{"formula": "amorphous Se90Sb10", "xc": "r²SCAN+rVV10", "remark": "a learned potential made the glass; this method failed its lab check; its conductivities tend to be low", "Allen–Feldman (AF) thermal conductivity at T = 300 K [W/(m K)]": 0.131, "heat diffusivity at 300 K [mm²/s]": 0.103}
{"formula": "amorphous (GeO2)0.39(BaO)0.37(SiO2)0.24", "xc": "r²SCAN+rVV10", "remark": "a learned potential made the glass; this method failed its lab check; its conductivities tend to be low", "Allen–Feldman (AF) thermal conductivity at T = 300 K [W/(m K)]": 0.456, "heat diffusivity at 300 K [mm²/s]": 0.244}